First-principles data

SevenNet-0 (machine-learned potential) gives Ga at the Sn position (Ga(Sn)) (site 2 of 2) in Sn2MoNbS8 (space group Pmm2) (on 1 of 4 sublattice sites) (remark: doubtful: it includes the strain energy of another functional's geometry) a ΔE_sub of 0.00 eV.

PET-OMAD-S (machine-learned potential) gives Si substituting for Pt in Pt2Al3 (space group P-3m1) (1 in 18) a ΔE_sub of 3.32 eV.